Within r2SCAN+rVV10, the etch step *GaF2 + HCl(g) → *GaF2-Cl + H (on 1 N), where Cl is shared with Ga and Ga (HCl splitting its H-Cl bond) on GaN(0001), with three F for every four top Ga atoms (1.05 nm² cell) (remark: other bonds change too; the polar slab has an unscreened field) is found to have a zero-point correction to the reaction energy (from the separated reactants to the product) of 0.16 eV.
Within r2SCAN+rVV10, the reaction Cu(acac)2 → Cu(acac)* + acac* (dissociative adsorption) on Co(0001) clean surface (in-plane supercell area 0.84 nm²) is found to have a zero-point correction to the reaction energy (from the separated reactants to the product) of -0.11 eV.